DFT results

Within PET-OMAD-S (machine-learned potential), BeSb<sub>2</sub>Si [I-42d] is found to have a shear modulus (Hill average) of 36.52 GPa, a Young's modulus (Hill average) of 90.78 GPa, an elastic constant C11 of 92.67 GPa, an elastic constant C12 of 41.70 GPa, an elastic constant C13 of 41.95 GPa and an elastic constant C33 of 92.60 GPa.
CoAgTe4 [P2/m] was studied in SevenNet-l3i5 (machine-learned potential), where its shear modulus (Hill average) equals 13.45 GPa, its Young's modulus (Hill average) equals 36.14 GPa, its Poisson's ratio (Hill average) equals 0.343, its longitudinal speed of sound in a polycrystal equals 2.775 km/s, its transverse speed of sound in a polycrystal equals 1.355 km/s and its elastic Debye temperature equals 153.8 K.
Within rigid-ion Morse (force field), BaLi<sub>2</sub>O<sub>4</sub>Sn [I-42m] is found to have a shear modulus (Hill average) of 21.14 GPa, a Young's modulus (Hill average) of 57.57 GPa, an elastic constant C11 of 131.7 GPa, an elastic constant C12 of 66.52 GPa, an elastic constant C13 of 36.05 GPa and an elastic constant C33 of 99.50 GPa.
BaMg<sub>2</sub>S<sub>3</sub> [Immm] was studied in PET-OMat-S (machine-learned potential), where its shear modulus (Hill average) equals 29.79 GPa, its Young's modulus (Hill average) equals 75.31 GPa, its Poisson's ratio (Hill average) equals 0.264, its longitudinal speed of sound in a polycrystal equals 5.293 km/s, its transverse speed of sound in a polycrystal equals 2.997 km/s and its elastic Debye temperature equals 346.2 K.
Within PET-OMAD-S (machine-learned potential), CHfNZr [P4/mmm] is found to have a shear modulus (Hill average) of 160.9 GPa, a Young's modulus (Hill average) of 393.7 GPa, an elastic constant C11 of 443.9 GPa, an elastic constant C12 of 174.3 GPa, an elastic constant C13 of 90.96 GPa and an elastic constant C33 of 530.9 GPa.
Al<sub>3</sub>RuSn<sub>2</sub>Ti<sub>3</sub> [P-62m] was studied in MACE-MPA-0 (machine-learned potential), where its shear modulus (Hill average) equals 38.33 GPa, its Young's modulus (Hill average) equals 102.2 GPa, its elastic constant C11 equals 154.2 GPa, its elastic constant C12 equals 90.66 GPa, its elastic constant C13 equals 81.87 GPa and its elastic constant C33 equals 115.4 GPa.
Al<sub>4</sub>YZn<sub>3</sub> [P4/mmm] was studied in PET-MAD-S 1.6 (machine-learned potential), where its shear modulus (Hill average) equals 50.08 GPa, its Young's modulus (Hill average) equals 126.2 GPa, its elastic constant C11 equals 150.9 GPa, its elastic constant C12 equals 44.62 GPa, its elastic constant C13 equals 57.62 GPa and its elastic constant C33 equals 169.3 GPa.
Within PET-OMat-S (machine-learned potential), C<sub>4</sub>GeSi<sub>4</sub>Ta [Cm] is found to have a shear modulus (Hill average) of 77.27 GPa, a Young's modulus (Hill average) of 199.7 GPa, a Poisson's ratio (Hill average) of 0.292, a longitudinal speed of sound in a polycrystal of 7.006 km/s, a transverse speed of sound in a polycrystal of 3.798 km/s and an elastic Debye temperature of 538.9 K.
Experimentally, CsI (CsCl structure, Pm-3m) has a longitudinal speed of sound of 2.212 km/s (polycrystal, derived from elastic constants and density, VRH average). Experimentally, CsI (CsCl type, Pm-3m) has a Poisson's ratio of 0.26. Experimentally, CsI (Pm-3m) has a shear modulus of 7.2 GPa. Experimentally, CsI (cubic, Pm-3m) has a Young's modulus of 18 GPa (polycrystal, 293 K). Within PBEsol, CsI [Fm-3m] is found to have a shear modulus (Hill average) of 4.43 GPa, a Young's modulus (Hill average) of 11.57 GPa, an energy relative to the CsCl type structure of 3.59 meV/atom, a Poisson's ratio (Hill average) of 0.307 and a longitudinal speed of sound in a polycrystal of 2.030 km/s.
Within LDA, Al<sub>6</sub>CuRu [Fm-3m] is found to have a shear modulus (Hill average) of 28.48 GPa, a Young's modulus (Hill average) of 79.84 GPa, an elastic constant C11 of 218.3 GPa, an elastic constant C12 of 94.02 GPa, an elastic constant C44 of 15.86 GPa and a Poisson's ratio (Hill average) of 0.402.
Within PET-MAD-S 1.6 (machine-learned potential), CdCsNaS<sub>2</sub> [P3m1] is found to have a shear modulus (Hill average) of 16.24 GPa, a Young's modulus (Hill average) of 41.31 GPa, an elastic constant C11 of 51.49 GPa, an elastic constant C12 of 25.54 GPa, an elastic constant C13 of 15.28 GPa and an elastic constant C33 of 56.48 GPa.
ordered K<sub>1.5</sub>Na<sub>0.5</sub>ZnSe<sub>2</sub> [Cm] was studied in PET-MAD-S 1.6 (machine-learned potential), where its shear modulus (Hill average) equals 8.94 GPa, its Young's modulus (Hill average) equals 23.90 GPa, its Poisson's ratio (Hill average) equals 0.337, its longitudinal speed of sound in a polycrystal equals 3.237 km/s, its transverse speed of sound in a polycrystal equals 1.605 km/s and its elastic Debye temperature equals 176.4 K.